According to PBE, PtCo2Pd5 intermetallic [No. 6] has a magnetic moment of 0.73 μ_B/atom.

According to LDA+U, titanium vanadium oxide (Ti3VO8) [No. 115] has a magnetic moment of 0.08 μ_B/atom.

At the r2SCAN level, gold vanadium fluoride (AuVF4) [No. 59] shows a magnetic moment of 0.00 μ_B/atom.

According to PBE, RePt2Ni intermetallic [No. 123] (with the lattice vectors of FePt2Ni) has a magnetic moment of 0.00 μ_B/atom.

According to LDA, Rb2MnF6 [Fm-3m] has a magnetic moment of 0.33 μ_B/atom.

According to PBE+D3(BJ), VPtSSe3 [P3m1] (-0.8% biaxial strain in the (0001) plane) has a magnetic moment of 0.19 μ_B/atom.

According to WC, an isolated sheet of vanadium(IV) oxide (remark: doubtful) has a magnetic moment of 0.33 μ_B/atom.

At the PBEsol level, manganese cobalt antimonide (MnCoSb4) [No. 10] shows a magnetic moment of 0.31 μ_B/atom.

According to PBE+U, calcium vanadium oxide (CaV4O9) [No. 85] has a magnetic moment of 0.29 μ_B/atom.

According to r2SCAN, γ-nickel (FM) has a magnetic moment of 0.68 μ_B/atom. As measured, Ni (Fm-3m) has a saturation moment per atom of 0.616 μB (near 0 K).

According to r2SCAN, barium cobalt chromium fluoride (Ba2Co2CrF12) [No. 2] has a magnetic moment of 0.23 μ_B/atom.

According to PBE, La5Mn3In2 intermetallic [No. 199] has a magnetic moment of 0.72 μ_B/atom.

According to rev-vdW-DF2, WVSe2Te2 [No. 187] (with the lattice vectors of WMoSe2Te2) has a magnetic moment of 0.15 μ_B/atom.

According to PBE+U, lead hafnium chromium oxide (Pb5HfCr4O15) [No. 35] has a magnetic moment of 0.00 μ_B/atom.

At the PW91 level, FeNiSn2 intermetallic [No. 191] (at 3 GPa) shows a magnetic moment of 0.46 μ_B/atom.

According to LDA, Mn3Al intermetallic [No. 225] (remark: not the ground state) has a magnetic moment of 0.01 μ_B/atom.